Computed values

Compound; Space group; Case; Method; Remark; Energy relative to the FM-initialized state [meV per Cr atom]
triclinic CrPtF6; P-1, no. 2; ↑↓↑↓ spin stacking of (001) planes; HISS; doubtful: it includes the strain energy of another functional's geometry; -29.84
tetragonal SrCrF4; I4/mcm, no. 140; NM calculation; LDA+U; doubtful: it includes the strain energy of another functional's geometry; 3732
tetragonal LaCrCl2F4; I4/mmm, no. 139; NM calculation; r2SCAN-L; doubtful: it includes the strain energy of another functional's geometry; 2548